First-principles data

At the DFT (PBEsol) level, BaAcO2I in #107 shows a bulk modulus K of 35 GPa.
At the hybrid DFT (HSE06) level, V<sub>Zn</sub><sup>0</sup> in orthorhombic SnZnSe<sub>2</sub> in Pmmn (supercell size: 32 atoms) shows a computed largest energy gap near the Fermi level of 1.455 eV and a computed E<sub>LUMO</sub> − E<sub>HOMO</sub> of 0.000 eV.